First-principles data

| formula | symmetry | system | functional | remark | result |
|---|---|---|---|---|---|
| KCuS | Pnma, #62 | at 300 K | r2SCAN+rVV10 | - | median mean free path Λ of thermal energy carriers 13 nm; median group velocity v_g of the heat carriers 1.7 km s⁻¹; median phonon scattering time for heat-carrying modes 7.7 ps |
| ScInSe3 | Cmc21, #36 | - | r2SCAN and r2SCAN+rVV10 | signs depend on the cell's orientation | electronic contribution to the electro-optic coefficient r13 0.92 pm/V; electronic contribution to the electro-optic coefficient r23 0.02 pm/V; electronic contribution to the electro-optic coefficient r33 -0.62 pm/V; electronic contribution to the electro-optic coefficient r42 0.01 pm/V; electronic contribution to the electro-optic coefficient r51 0.95 pm/V |
| Ba3CaO4 | Amm2, #38 | - | r2SCAN meta-GGA | - | maximum electronic contribution to the Pockels coefficient 0.74 pm/V |
| CaAu2S2 | I41/amd, #141 | - | r2SCAN meta-GGA | - | Fröhlich polaron coupling constant for holes 1.49; hole-polaron binding energy E_b 33 meV; hole polaron effective mass 0.78 mₑ; ⟨ħω_LO⟩ 22 meV |